{"formula": "intermetallic Co5Ni", "sg": "Cmmm", "xc": "DFT-PBEsol", "remark": "without LO-TO splitting", "top zone-centre optical mode [1/cm]": 271}
{"formula": "CCl2F3I", "sg": "Cmce", "case": "uniaxial strain ∥ [001]: +2.4%", "xc": "rev-vdW-DF2", "directional harmonic mean hole mass ⟨1/m_h*⟩⁻¹ [m_e]": 1.420}
{"formula": "Mn5Co6Zn", "sg": "Cmmm", "xc": "DFT (r2SCAN)", "magnetic moment per atom [μ_B/atom]": 1.63}
{"formula": "intermetallic TiCo5Pt4", "sg": "P4/mmm", "xc": "TM", "density of states within about 0.2 eV of the Fermi energy [states/eV per atom]": 0.967, "spin polarisation near the Fermi level [%]": -64.21, "max. atomic spin moment m_s [μ_B]": 1.961}
{"formula": "intermetallic Mg2Co2Ga", "sg": "Immm", "xc": "DFT-PBEsol", "magnetic moment per atom [μ_B/atom]": 0.21}
{"formula": "C14H14N4O6", "sg": "P-1", "xc": "HSE06+D3", "calculated bandgap energy [eV]": 3.57}
{"formula": "ScGaH4F2", "sg": "I4/mmm", "xc": "hybrid DFT (HSE06)", "calculated direct gap E_g,dir [eV]": 3.904}
{"formula": "Al7AsSb6", "sg": "I-4m2", "xc": "hybrid DFT (HSE06)", "calculated bandgap energy [eV]": 1.55}
{"formula": "calcium nitride (Ca2N)", "sg": "R-3m", "xc": "DFT (LDA)", "density of states within about 0.2 eV of the Fermi energy [states/eV per atom]": 0.306, "⟨v_F⟩ [10⁵ m/s]": 4.515}
{"formula": "V4Nb2MoWTe16", "sg": "Amm2", "xc": "rVV10", "cell volume per atom [Å³/atom]": 26.9}
{"formula": "Pb3SnSe4", "sg": "R-3m", "xc": "mBEEF", "calculated direct gap E_g,dir [eV]": 0.440}
{"formula": "FePtO3", "sg": "Cmmm", "xc": "TPSS", "density of states within about 0.2 eV of the Fermi energy [states/eV per atom]": 0.391, "spin polarisation near the Fermi level [%]": -76.61, "max. atomic spin moment m_s [μ_B]": 3.652}